LAK predicts that normal spinel MnGa2O4 (remark: doubtful: it includes the strain energy of another functional's geometry) has a formation enthalpy of -2.20 eV per atom.

PET-OMat-S (machine-learned potential) gives TiN [P63/mmc] a formation enthalpy of -1.51 eV per atom. In the lab, TiN (cubic, Fm-3m) shows a formation enthalpy of -338.1 kJ/mol (298 K).

PET-OMat-S (machine-learned potential) gives IrCu [R-3m] (relaxed from the CuPt structure type) a formation enthalpy of 0.09 eV per atom.

DFT-LDA gives Hf3Nb3C4 [P3m1] (remark: doubtful: it includes the strain energy of another functional's geometry) a formation enthalpy of -0.58 eV per atom.

MACE-MPA-0 (machine-learned potential) gives Ni2AlSb [P4mm] a formation enthalpy of -0.18 eV per atom.

DFT (PBE) predicts that PdSeS [Pca21] (remark: doubtful: it includes the strain energy of another functional's geometry) has a formation enthalpy of -0.26 eV per atom.

DFT (PBE) gives La4Ga2N5 [C2/m] a formation enthalpy of -0.91 eV per atom.

DFT (PBEsol) gives Ni2SiGe [Pmc21] a formation enthalpy of -0.43 eV per atom.